Computed values

rhombohedral Hf$_3$C$_2$F$_2$ [R$\bar{3}$m], no spin / r2SCAN / density: 10.92 g/cm³ / cohesive energy: 7.20 eV/atom / states at Fermi level: 0.175 per eV per atom
WCo [P63/mmc] / PBEsol / density: 15.83 g/cm³ / energy above competing phases: 47 meV/atom / states at Fermi level: 0.88 per eV per atom
monoclinic Sr$_4$FeO$_6$ [C2/c] / r2SCAN / density: 5.20 g/cm³ / energy above competing phases: 70 meV/atom / cohesive energy: 5.25 eV/atom
Ti4SiC3 [P63/mmc], no spin / r2SCAN / density: 4.59 g/cm³ / cohesive energy: 6.72 eV/atom / states at Fermi level: 0.355 per eV per atom [expt.: Ti4SiC3 (P63/mmc): density 4.59 g/cm³ (theoretical density from lattice parameters)]
monoclinic Nd$_4$Mg$_3$Os$_2$ [P2/m] / r2SCAN / density: 7.07 g/cm³ / energy above competing phases: 48 meV/atom / states at Fermi level: 0.77 per eV per atom
La2Ni2Rh [Immm] / r2SCAN / density: 8.46 g/cm³ / energy above competing phases: 51 meV/atom / cohesive energy: 4.96 eV/atom / states at Fermi level: 0.85 per eV per atom
Sc3Ir2Cu [P-3m1] / r2SCAN / density: 9.68 g/cm³ / energy above competing phases: -6 meV/atom / cohesive energy: 5.91 eV/atom / states at Fermi level: 0.52 per eV per atom
monoclinic Sn$_4$SCl$_6$ [Cm] / r2SCAN+rVV10 / density: 4.14 g/cm³ / energy above competing phases: 32 meV/atom / cohesive energy: 3.32 eV/atom
tetragonal Sr$_2$TeF$_2$ [I4/mmm] / r2SCAN / density: 4.96 g/cm³ / energy above competing phases: 16 meV/atom / cohesive energy: 4.87 eV/atom
tetragonal Sc$_3$ZrO [P4/mmm] / r2SCAN+rVV10 / density: 4.30 g/cm³ / energy above competing phases: 112 meV/atom / cohesive energy: 5.50 eV/atom / states at Fermi level: 1.04 per eV per atom
monoclinic Ti$_3$MoB$_4$ [Pm] / r2SCAN / density: 5.64 g/cm³ / energy above competing phases: -2 meV/atom / cohesive energy: 6.44 eV/atom / states at Fermi level: 0.39 per eV per atom
monoclinic Sc$_2$O$_2$(SO$_3$) [P2$_1$/c] / r2SCAN / density: 3.22 g/cm³ / energy above competing phases: 55 meV/atom / cohesive energy: 6.03 eV/atom
monoclinic CdAlSbS [Cc] / r2SCAN+rVV10 / density: 4.59 g/cm³ / energy above competing phases: 66 meV/atom / cohesive energy: 3.26 eV/atom
trigonal BaZrTeO$_6$ [P312] / r2SCAN / density: 5.14 g/cm³ / energy above competing phases: 14 meV/atom / cohesive energy: 5.54 eV/atom
orthorhombic Cd$_3$Te$_2$S [Imm2] / r2SCAN+rVV10 / density: 5.56 g/cm³ / energy above competing phases: 20 meV/atom / cohesive energy: 2.60 eV/atom
cubic hafnium monophosphide (HfP) [Fm$\bar{3}$m] / r2SCAN / density: 9.76 g/cm³ / cohesive energy: 6.23 eV/atom / states at Fermi level: 0.402 per eV per atom [expt.: HfP (hexagonal, P63/mmc): density 9.78 g/cm³ (theoretical density)]
orthorhombic NaGaSe$_2$ [Pna2$_1$] / r2SCAN / density: 3.90 g/cm³ / energy above competing phases: 13 meV/atom / cohesive energy: 3.25 eV/atom
tetragonal Hf$_2$NbGe$_2$ [P4/mbm] / r2SCAN+rVV10 / density: 11.08 g/cm³ / energy above competing phases: -6 meV/atom / cohesive energy: 6.43 eV/atom / states at Fermi level: 0.36 per eV per atom
ZnNiTe3O8 [C2] / r2SCAN+U / density: 5.61 g/cm³ / energy above competing phases: 1 meV/atom
tetragonal Ca$_5$Ag$_3$ [I4/mcm] / r2SCAN / density: 3.68 g/cm³ / energy above competing phases: -5 meV/atom / cohesive energy: 2.64 eV/atom / states at Fermi level: 0.64 per eV per atom
As2TeSe2 [C2/m] / r2SCAN / density: 5.24 g/cm³ / energy above competing phases: 14 meV/atom / cohesive energy: 2.70 eV/atom
trigonal AlSiTe$_3$ [P$\bar{3}$1m] / r2SCAN+D4 / density: 4.95 g/cm³ / energy above competing phases: -8 meV/atom
orthorhombic MgSn$_2$O$_3$ [Pnma] / r2SCAN / density: 5.47 g/cm³ / energy above competing phases: 101 meV/atom / cohesive energy: 4.62 eV/atom
triclinic RuCd$_8$Sn$_7$Sb$_8$As$_8$ [P1] / r2SCAN+rVV10 / density: 5.82 g/cm³ / energy above competing phases: 80 meV/atom / cohesive energy: 2.83 eV/atom
orthorhombic WRu$_6$In$_5$ [Cmmm] / r2SCAN / density: 11.73 g/cm³ / energy above competing phases: 117 meV/atom / cohesive energy: 4.85 eV/atom / states at Fermi level: 0.45 per eV per atom
trigonal ordered AgIn$_{0.5}$Ga$_{0.5}$O$_2$ [P$\bar{3}$m1] / r2SCAN / density: 7.22 g/cm³ / energy above competing phases: 47 meV/atom / cohesive energy: 4.06 eV/atom
hexagonal V$_2$AuC [P6$_3$/mmc] / r2SCAN / density: 10.44 g/cm³ / energy above competing phases: 8 meV/atom / cohesive energy: 5.54 eV/atom / states at Fermi level: 0.51 per eV per atom
cubic Sc$_{32}$SiSb$_{31}$ [Im$\bar{3}$m] / PBEsol / density: 6.00 g/cm³ / energy above competing phases: 326 meV/atom / states at Fermi level: 1.17 per eV per atom
triclinic Ca$_{35}$NbN$_{12}$Te$_{18}$ [P1] / r2SCAN+rVV10 / density: 4.09 g/cm³ / energy above competing phases: 54 meV/atom / cohesive energy: 4.36 eV/atom
hexagonal perovskite Ba$_3$ZnIr$_2$O$_9$ / r2SCAN / density: 8.16 g/cm³ / energy above competing phases: 9 meV/atom / cohesive energy: 5.10 eV/atom
monoclinic Ag$_8$Zn$_{16}$Po(BO$_4$)$_7$(BO$_3$) [Cm], no spin / r2SCANh / density: 6.53 g/cm³
rhombohedral BaNi$_3$V$_2$O$_8$(OH)$_2$ [R$\bar{3}$m] / r2SCAN+U / density: 4.60 g/cm³ / energy above competing phases: -14 meV/atom